Within r2SCAN meta-GGA, Th2Ni5B4 (C2/m) is found to have a bulk modulus of 171 GPa.
Si3Te2Se (P-3m1, no. 164) was studied in r²SCAN+rVV10, where its bulk modulus equals 59 GPa.
Within r2SCAN meta-GGA, Ga7WSi8O28 (P1) is found to have a bulk modulus of 129 GPa.
HfPdCu (P4/nmm, no. 129) was studied in r2SCAN meta-GGA, where its bulk modulus equals 158 GPa.
Within r²SCAN+U, ScWO4 (P-1) is found to have a bulk modulus of 189 GPa.
Within DFT (PBEsol), Hf5Zr2N2 (C2/m, no. 12) is found to have a bulk modulus of 145 GPa.
ZrTaBe4 (P6/mmm) was studied in r2SCAN meta-GGA, where its bulk modulus equals 144 GPa.
Within r2SCAN meta-GGA, Mg7Ga4 (P-6m2, no. 187) is found to have a bulk modulus of 52 GPa.
Sc2Ge3 (Immm, no. 71) was studied in r2SCAN meta-GGA, where its bulk modulus equals 88 GPa.
Sr3Ga2O6 (R-3) was studied in r2SCAN meta-GGA, where its bulk modulus equals 98 GPa.
Li2In2GeSe6 (Cc, no. 9) was studied in r²SCAN+rVV10, where its bulk modulus equals 27 GPa.
Within r2SCAN meta-GGA, Lu7Ni2Te2 (Imm2, no. 44) is found to have a bulk modulus of 69 GPa.
LiMg3(PO4)(P2O7) (Pnma, no. 62) was studied in r2SCAN meta-GGA, where its bulk modulus equals 93 GPa.
Within r2SCAN meta-GGA, TaV15P64 (C2, no. 5) is found to have a bulk modulus of 86 GPa.
Within r²SCAN+rVV10, LiTeBr4 (P-1, no. 2) is found to have a bulk modulus of 13 GPa.
ScSe2S (Cmcm, no. 63) was studied in r²SCAN+rVV10, where its bulk modulus equals 63 GPa.
Within r2SCAN meta-GGA, InAl2N3 (Cmc21, no. 36) is found to have a bulk modulus of 186 GPa.
Sr12MgCo5Si12O42 (P1) was studied in r²SCAN+U, where its bulk modulus equals 96 GPa.
Within r2SCAN meta-GGA, W15MoRh48 (Fmm2, no. 42) is found to have a bulk modulus of 312 GPa.
Ti5Te (C2/m, no. 12) was studied in r2SCAN meta-GGA, where its bulk modulus equals 113 GPa.
Within r2SCAN meta-GGA, Ca2InSn (Amm2, no. 38) is found to have a bulk modulus of 39 GPa.
KCaFe4P4 (P4/mmm, no. 123) was studied in r2SCAN meta-GGA, where its bulk modulus equals 51 GPa.
Y2SiP (Cmcm, no. 63) was studied in r2SCAN meta-GGA, where its bulk modulus equals 88 GPa.
Within r2SCAN meta-GGA, HfZnAl (Imma, no. 74) is found to have a bulk modulus of 126 GPa.